Computed values

At the DFT (LDA) level, Rh2Ni3 (space group Immm) (-1% biaxial strain in the (100) plane) shows a magnetic moment per atom of 0.00 Bohr magnetons per atom.

According to HISS, Ni3Sn-type InNi<sub>3</sub> (+4.5% biaxial strain in the (11-20) plane, other dimensions held) has a magnetic moment per atom of 0.66 Bohr magnetons per atom.

According to WC, CsCl-type ZnMn (on the lattice of MnAl) has a magnetic moment per atom of 1.49 Bohr magnetons per atom.

At the DFT (LDA) level, orthorhombic Co<sub>2</sub>V (space group Immm) shows a magnetic moment per atom of 0.43 Bohr magnetons per atom.

At the HISS level, tetragonal Au<sub>2</sub>Ni<sub>4</sub>MnMgN<sub>2</sub> (space group I4/mmm) (remark: not the ground state) shows a magnetic moment per atom of 0.57 Bohr magnetons per atom.

At the optPBE-vdW level, tetrataenite (FeNi) (-1.5% uniaxial strain along [100]) shows a magnetic moment per atom of 1.61 Bohr magnetons per atom. Measurements on unstrained Fe0.5Ni0.5 (alloy, Fm-3m) find a saturation moment per atom of 1.56 μB (single crystal, 300 K, disordered, volume magnetization).

At the DFT-r2SCAN level, tetragonal NiCoLaP<sub>2</sub> (space group I-4m2) (+1% biaxial strain in the (001) plane) shows a magnetic moment per atom of 0.36 Bohr magnetons per atom.

According to r2SCAN+rVV10, MnSiO3 (space group R-3) (+1.6% biaxial strain in the (0001) plane, other dimensions held) has a magnetic moment per atom of 0.00 Bohr magnetons per atom.

According to SCAN, tetragonal MnNaSe<sub>2</sub> (space group I-4m2) has a magnetic moment per atom of 1.00 Bohr magnetons per atom.

According to DFT-PBEsol, tetragonal Zn<sub>3</sub>Co (space group I4/mmm) (on the lattice of CoPt3) has a magnetic moment per atom of 0.20 Bohr magnetons per atom.

According to PBEsol+SOC, orthorhombic AlGaZn<sub>2</sub>Ce (space group Imm2) has a magnetic moment per atom of 0.12 Bohr magnetons per atom.

According to optB88-vdW+SOC, orthorhombic AgCo<sub>2</sub>Zr<sub>2</sub> (space group Immm) (-1.5% biaxial strain in the (001) plane) has a magnetic moment per atom of 0.08 Bohr magnetons per atom.